Computed values

When Mg3Cd2BeSe6 (P3m1) is calculated with GLLB-SC, the m_h* (harmonic average over directions) is 0.506 m_0.
When Na2CaMnP2O8 (P-3m1) is calculated with r2SCAN (remark: doubtful), the m_h* (harmonic average over directions) is 3.434 m_0.
We ran r2SCAN on Cs2InH5 (P4/mmm) (uniaxially strained by +2% along [110], zero transverse strain) and found that its m_h* (harmonic average over directions) is 0.839 m_0, its strain energy E_s is 0.363 meV per atom and its uniaxial stress σ (positive in tension) is 0.417 GPa.
When 4H-silicon carbide ([1-100]–[0001] shear strain: +2.4%) is calculated with GLLB-SC, the m_h* (harmonic average over directions) is 0.644 m_0. In the lab, unstrained SiC (4H, P63mc) shows a hole mass of 1 m_e (300 K).
When TiZr3S4Se4 (P3m1) is calculated with EV93, the m_h* (harmonic average over directions) is 0.309 m_0.
When CsCl-type strontium oxide (under 5 GPa) is calculated with PBEsol (remark: doubtful: two programs disagree under PBEsol), the m_h* (harmonic average over directions) is 0.754 m_0.
When C6H3Cl2NO2 (P2_1/m) (under 6 GPa) is calculated with r²SCAN+D4 (remark: doubtful), the m_h* (harmonic average over directions) is 3.239 m_0.
We ran LDA on beryllium chloride (BeCl2) (Ibam) (at the lattice parameters of BeBr2) and found that its m_h* (harmonic average over directions) is 3.657 m_0.
We ran rev-vdW-DF2 on Hf4ZrSSe9 (Cm) and found that its m_h* (harmonic average over directions) is 0.544 m_0.
When ZrMnO4 (P21/c) (on the lattice of TiMnO4) is calculated with PBEsol, the m_h* (harmonic average over directions) is 2.500 m_0 and the largest atomic spin magnetic moment is 2.474 Bohr magnetons.
We ran r2SCAN on Ba3HfMn2O9 (P3m1) (remark: doubtful) and found that its m_h* (harmonic average over directions) is 1.449 m_0.
We ran LDA on AlGaTe2 (Cm) and found that its m_h* (harmonic average over directions) is 0.266 m_0.